{"compound": "Ti3Se2S4", "space_group": "C2/m", "method": "r2SCAN meta-GGA", "energy of formation [eV per atom]": -1.43}